DFT results

Formula, Symmetry, Method, Result
Mg₂RuH₄ (magnesium ruthenium hydride), Cmcm, r2SCAN, heat of formation -0.40 eV/atom
YCoF₅ (yttrium cobalt fluoride), C2/c, r2SCAN+U, one-dimensional rms displacement of Y atoms at 298 K 0.077 angstrom; one-dimensional rms displacement of Co atoms at 298 K 0.080 angstrom; one-dimensional rms displacement of F atoms at 298 K 0.135 angstrom